Ba<sub>7</sub>Sc(BO<sub>3</sub>)<sub>6</sub> (R-3, no. 148) by DFT-r2SCAN → E<sub>f</sub> -3.03 eV atom⁻¹
RbPu<sub>2</sub>F<sub>7</sub> (Cmmm, no. 65) by r2SCAN+U → E<sub>f</sub> -3.90 eV atom⁻¹
Fr<sub>2</sub>AgF<sub>4</sub> (Cmce, no. 64) by DFT-r2SCAN → E<sub>f</sub> -2.27 eV atom⁻¹
RbP<sub>15</sub> (P-1, no. 2) by r2SCAN+rVV10 → E<sub>f</sub> -0.13 eV atom⁻¹
CsRuH2F8 (C2/m) by DFT-r2SCAN → E<sub>f</sub> -2.12 eV atom⁻¹
HfMnAs2 (P-3m1) by DFT-r2SCAN → E<sub>f</sub> -0.80 eV atom⁻¹
Y<sub>2</sub>MgAg<sub>2</sub> (P4/mbm, no. 127) by DFT-r2SCAN → E<sub>f</sub> -0.28 eV atom⁻¹
Rb2MnGeBr6 (Fm-3m) by r2SCAN+U+rVV10 → E<sub>f</sub> -1.35 eV atom⁻¹
CsPbYCl<sub>6</sub> (P312, no. 149) by r2SCAN+rVV10 → E<sub>f</sub> -2.20 eV atom⁻¹
FeRu<sub>4</sub>Ga<sub>3</sub> (P4/mmm, no. 123) by DFT-r2SCAN → E<sub>f</sub> -0.25 eV atom⁻¹
NaPb<sub>2</sub>ICl<sub>4</sub> (C2/m, no. 12) by r2SCAN+rVV10 → E<sub>f</sub> -1.47 eV atom⁻¹
BiSc<sub>4</sub>Te<sub>3</sub> (I4/mmm, no. 139) by r2SCAN+rVV10 → E<sub>f</sub> -1.19 eV atom⁻¹
LaAgAuGe<sub>2</sub> (I-4m2, no. 119) by DFT-r2SCAN → E<sub>f</sub> -0.59 eV atom⁻¹
Cs<sub>3</sub>YNp<sub>2</sub>Se<sub>6</sub> (C2/m, no. 12) by r2SCAN+rVV10 → E<sub>f</sub> -1.88 eV atom⁻¹
Ca<sub>3</sub>Mg<sub>2</sub>Zn<sub>2</sub> (C2/m, no. 12) by DFT-r2SCAN → E<sub>f</sub> -0.15 eV atom⁻¹
LaRhPdIn<sub>2</sub> (P4/nmm, no. 129) by DFT-r2SCAN → E<sub>f</sub> -0.71 eV atom⁻¹